Calculated properties

Co<sub>2</sub>Ag<sub>3</sub> in R-3m by SevenNet-l3i5 (machine-learned potential) -> G<sub>H</sub> 44.60 GPa, isotropic Young's modulus in the Voigt–Reuss–Hill (VRH) scheme 121.4 GPa, c<sub>11</sub> 235.3 GPa, c<sub>12</sub> 121.3 GPa, c<sub>13</sub> 90.57 GPa, c<sub>33</sub> 233.4 GPa
BaAgIn6 in P4/mmm by PET-OMAD-S (machine-learned potential) -> G<sub>H</sub> 15.99 GPa, isotropic Young's modulus in the Voigt–Reuss–Hill (VRH) scheme 42.75 GPa, c<sub>11</sub> 59.98 GPa, c<sub>12</sub> 31.38 GPa, c<sub>13</sub> 36.63 GPa, c<sub>33</sub> 64.36 GPa
AgCu<sub>2</sub>MnSe<sub>4</sub> in Aem2 by MACE-MPA-0 (machine-learned potential) -> G<sub>H</sub> 12.06 GPa, isotropic Young's modulus in the Voigt–Reuss–Hill (VRH) scheme 33.70 GPa, highest phonon frequency at q = 0 for the cell used in the calculation 241.6 cm⁻¹, energy per atom referenced to the I-42m atomic arrangement 6.372 meV atom⁻¹, Poisson's ratio (Hill) 0.398, longitudinal sound speed in the polycrystalline material 3.613 km/s
Li<sub>3</sub>NbS<sub>3</sub>Se in R3m by DFT (PBEsol) -> G<sub>H</sub> 6.15 GPa, isotropic Young's modulus in the Voigt–Reuss–Hill (VRH) scheme 15.60 GPa, c<sub>11</sub> 19.66 GPa, c<sub>12</sub> 5.31 GPa, c<sub>13</sub> 8.90 GPa
Ni<sub>6</sub>IrCo in P4/mmm by MACE-MPA-0 (machine-learned potential) -> G<sub>H</sub> 105.1 GPa, isotropic Young's modulus in the Voigt–Reuss–Hill (VRH) scheme 274.5 GPa, c<sub>11</sub> 410.0 GPa, c<sub>12</sub> 119.3 GPa, c<sub>13</sub> 186.0 GPa, c<sub>33</sub> 317.8 GPa
ZrS<sub>2</sub>Br<sub>2</sub> in C2/m by PET-OMAD-S+D3(BJ) (machine-learned potential) -> G<sub>H</sub> 15.48 GPa, isotropic Young's modulus in the Voigt–Reuss–Hill (VRH) scheme 38.94 GPa, Poisson's ratio (Hill) 0.257
Ta4W5 in P-3m1 by PET-OMAD-S (machine-learned potential) -> G<sub>H</sub> 77.14 GPa, isotropic Young's modulus in the Voigt–Reuss–Hill (VRH) scheme 208.8 GPa, c<sub>11</sub> 339.3 GPa, c<sub>12</sub> 188.1 GPa, c<sub>13</sub> 185.6 GPa, c<sub>33</sub> 339.7 GPa
V<sub>7</sub>Fe in I4/mmm by MACE-MPA-0 (machine-learned potential) -> G<sub>H</sub> 65.40 GPa, isotropic Young's modulus in the Voigt–Reuss–Hill (VRH) scheme 178.4 GPa, c<sub>11</sub> 303.8 GPa, c<sub>12</sub> 192.2 GPa, c<sub>13</sub> 162.5 GPa, c<sub>33</sub> 328.9 GPa
MgTlO<sub>6</sub>I in P312 by SevenNet-0 (machine-learned potential) -> G<sub>H</sub> 41.95 GPa, isotropic Young's modulus in the Voigt–Reuss–Hill (VRH) scheme 110.0 GPa, c<sub>11</sub> 179.9 GPa, c<sub>12</sub> 85.19 GPa, c<sub>13</sub> 59.97 GPa, c<sub>33</sub> 124.7 GPa
FeRh<sub>3</sub>Al<sub>2</sub> in P4/mmm by PET-OMat-S (machine-learned potential) -> G<sub>H</sub> 89.70 GPa, isotropic Young's modulus in the Voigt–Reuss–Hill (VRH) scheme 231.8 GPa, c<sub>11</sub> 276.0 GPa, c<sub>12</sub> 131.8 GPa, c<sub>13</sub> 147.1 GPa, c<sub>33</sub> 267.2 GPa
ordered TiGa<sub>0.5</sub>Al<sub>1.5</sub> in R-3m, lattice parameters set to Hf<sub>2</sub>GaAl<sub>3</sub> values by HSE03 -> G<sub>H</sub> 75.38 GPa, isotropic Young's modulus in the Voigt–Reuss–Hill (VRH) scheme 173.1 GPa, c<sub>11</sub> 183.4 GPa, c<sub>12</sub> 30.21 GPa, c<sub>13</sub> 33.11 GPa, c<sub>33</sub> 178.2 GPa
Rn in Fm-3m, relaxed from R-3m by BEEF-vdW -> G<sub>H</sub> 1.30 GPa, isotropic Young's modulus in the Voigt–Reuss–Hill (VRH) scheme 3.40 GPa, c<sub>11</sub> 3.90 GPa, c<sub>12</sub> 2.54 GPa, c<sub>44</sub> 1.99 GPa
LuCr<sub>2</sub>AlO<sub>6</sub> in R3, lattice parameters set to ScCr<sub>2</sub>AlO<sub>6</sub> values by DFT (PBEsol) -> G<sub>H</sub> 98.66 GPa, isotropic Young's modulus in the Voigt–Reuss–Hill (VRH) scheme 261.3 GPa, c<sub>11</sub> 390.8 GPa, c<sub>12</sub> 214.6 GPa, c<sub>13</sub> 181.1 GPa, c<sub>33</sub> 315.7 GPa
RbTlIn2Cl4 in P2/m by PET-OMat-S (machine-learned potential) -> G<sub>H</sub> 6.53 GPa, isotropic Young's modulus in the Voigt–Reuss–Hill (VRH) scheme 17.37 GPa, Poisson's ratio (Hill) 0.330, longitudinal sound speed in the polycrystalline material 2.561 km/s, transverse sound velocity v<sub>t</sub> of the polycrystalline aggregate 1.290 km/s, θ<sub>D</sub>^el 131.7 K
TiNi<sub>5</sub> in Cmmm by MEAM (force field) -> G<sub>H</sub> 92.08 GPa, isotropic Young's modulus in the Voigt–Reuss–Hill (VRH) scheme 232.7 GPa, Poisson's ratio (Hill) 0.264, longitudinal sound speed in the polycrystalline material 5.947 km/s, transverse sound velocity v<sub>t</sub> of the polycrystalline aggregate 3.369 km/s, θ<sub>D</sub>^el 492.1 K
Zn<sub>2</sub>HgP<sub>6</sub>F<sub>6</sub> in C2/m by rVV10 -> G<sub>H</sub> 23.90 GPa, isotropic Young's modulus in the Voigt–Reuss–Hill (VRH) scheme 61.39 GPa, Poisson's ratio (Hill) 0.284
Zr2AuAl in I4/mmm by MACE-MPA-0 (machine-learned potential) -> G<sub>H</sub> 48.98 GPa, isotropic Young's modulus in the Voigt–Reuss–Hill (VRH) scheme 128.5 GPa, c<sub>11</sub> 147.1 GPa, c<sub>12</sub> 81.99 GPa, c<sub>13</sub> 96.01 GPa, c<sub>33</sub> 199.0 GPa
CuTlTe<sub>2</sub> in P-4m2 by MACE-MPA-0 (machine-learned potential) -> G<sub>H</sub> 10.48 GPa, isotropic Young's modulus in the Voigt–Reuss–Hill (VRH) scheme 28.72 GPa, c<sub>11</sub> 55.36 GPa, c<sub>12</sub> 22.78 GPa, c<sub>13</sub> 32.14 GPa, c<sub>33</sub> 48.64 GPa
HfRh in P4/mmm, lattice parameters set to TiRh values by PET-OMat-S (machine-learned potential) -> G<sub>H</sub> 80.79 GPa, isotropic Young's modulus in the Voigt–Reuss–Hill (VRH) scheme 224.0 GPa, c<sub>11</sub> 418.3 GPa, c<sub>12</sub> 268.5 GPa, c<sub>13</sub> 288.9 GPa, c<sub>33</sub> 433.9 GPa
Ta<sub>5</sub>W<sub>2</sub> in C2/m by EAM (force field) -> G<sub>H</sub> 86.57 GPa, isotropic Young's modulus in the Voigt–Reuss–Hill (VRH) scheme 229.4 GPa, Poisson's ratio (Hill) 0.325, longitudinal sound speed in the polycrystalline material 4.374 km/s, transverse sound velocity v<sub>t</sub> of the polycrystalline aggregate 2.228 km/s, θ<sub>D</sub>^el 287.4 K
Ba2CdO3 in I4/mmm, on the lattice of Sr2CdO3 by SevenNet-l3i5 (machine-learned potential) -> G<sub>H</sub> 39.55 GPa, isotropic Young's modulus in the Voigt–Reuss–Hill (VRH) scheme 108.0 GPa, c<sub>11</sub> 182.1 GPa, c<sub>12</sub> 141.3 GPa, c<sub>13</sub> 73.48 GPa, c<sub>33</sub> 256.7 GPa